Calculated properties

| Formula | Space group | System | Method | Remark | Apparent charge-carrier density from the modulus of the mean Hall constant at 295 K [×10²² cm⁻³] | Hall mobility at 295 K divided by the mean free path in nm [cm2/V·s] |
|---|---|---|---|---|---|---|
| Y2CuGe6 | #38 | r2SCAN structure, axes b < a < c | HSE06 + Boltzmann transport with a constant mean free path | the same calculation in r2SCAN missed its lab check | 0.724 | 3.43 |